{"formula": "siloxane-bridged α-quartz SiO2(0001) with 7.0 HBr/nm² adsorbed on the bare surface", "case": "reaction HBr(g) → HBr(surface, split or whole), periodic surface cell, 1.44 nm² in area", "xc": "HSE06//r²SCAN+rVV10", "remark": "not checked against measurements; a rebuilt layer, which a real surface needn't reach", "ΔEr averaged over coverage from 0 to this value [eV]": -0.23, "incremental reaction energy, averaged from 4.9 per nm² up to this coverage [eV]": 0.26}